Computed values

compound; space group; system; theory; remark; result
the reaction chd* → cyclo[CH2CHCHCHCHCH]* + H* on Ru(0001) precovered with 1.3 dmpd per nm²; -; 1.59 nm² cell, chd: 1,3-cyclohexadiene, dmpd: 2,4-dimethylpentadienyl; optB88-vdW//rev-vdW-DF2; "the same calculation in rev-vdW-DF2 missed its lab check on clean surfaces' barriers; any barrier to entering the layer is left out"; apparent activation energy relative to the gas-phase reactant -1.81 eV
amorphous InGaZnO_x (In/Ga/Zn molar ratio 2/1/2); -; "Zn atom (bonded to 3 O; to 4 O without the defect; 2.01 Å from the defect) at an O vacancy (charge 0; the missing O was bonded to 2 In and 1 Zn; nearest metals In at 1.7 Å, In at 1.9 Å, Zn at 2.0 Å, Zn at 2.9 Å and Ga at 3.6 Å)"; HSE06 on r2SCAN geometries; "such values missed their lab check; a learned potential made the glass"; ⁶⁷Zn quadrupole coupling constant (C_Q) 24.6 MHz
molybdenum; Im-3m, #229; (100) cleavage through a layer of substitutional As on Mo sites, 2.52 As atoms/nm² (1 per 4 primitive surface cells), charge-neutral supercell, cleaved between atomic layers 1.58 Å apart; r2SCAN+rVV10 on r2SCAN geometries; "the same calculation in r2SCAN missed its lab check; r2SCAN probably overstates the clean faces' magnetism"; "relaxed ΔW_sep per As atom (bulk-to-surface E_seg, negative if embrittling) -2.55 eV; relative change in relaxed work of separation with respect to the pure crystal -13.7 %"
aqueous Hf–N bond cleavage by HF and H3O⁺ in the Hf(OH)3-NHHf(OH)3 cluster model of an oxidized hafnium nitride surface; -; with 3 extra waters treated explicitly, 1 mol L⁻¹ preassembled etchant, metal first coordinates the incoming group; ωB97M-V/SMD//B3LYP-D4; "this method missed its lab check; the metal has fewer neighbors than in many solids, so may react far more easily than its film; the metal may hold too few waters; ωB97M-V's barriers on metals are below measured ones; forms with a further bridge, which can be much lower, were left out"; "Gibbs free energy barrier at 25 °C (largest rise from the reactants or any preceding minimum) 57.4 kJ/mol; common logarithm of the transition-state theory (TST) rate per bond per second with 1 molar pre-associated etchant at 25 °C 2.7"